DFT results

Crystal  System  Functional  Remark  Stable charge state q for E<sub>F</sub> anywhere in the Si<sub>0.75</sub>Ge<sub>0.25</sub> band gap [e]
SiO<sub>2</sub> on Si<sub>0.75</sub>Ge<sub>0.25</sub>(110) strained to the silicon lattice  Si dangling bond (backed by three Si, a centre of the Pb family) with N in place of the Si near the interface, 1.0 angstroms inside the Si<sub>0.75</sub>Ge<sub>0.25</sub> from interface 1  HISS  one site in one model; shallow levels aren't counted  0.00
B on Si's site near the interface of pseudomorphic Si0.75Ge0.25 on Si(001)  2.1 Å from the interface 1 plane, in Si<sub>0.75</sub>Ge<sub>0.25</sub>, coordinated to 4 Si  HISS  one site in one model; shallow levels aren't counted  -1
O vacancy near the HfO<sub>2</sub>/SiO<sub>2</sub>/Si<sub>0.75</sub>Ge<sub>0.25</sub>(001) interface (Si<sub>0.75</sub>Ge<sub>0.25</sub> strained to Si)  on the amorphous SiO<sub>2</sub> side, 0.9 Å from interface 1 between SiO<sub>2</sub> and the top (001) face of Si<sub>0.75</sub>Ge<sub>0.25</sub>  HSE06  one site in one model; shallow levels aren't counted  0.00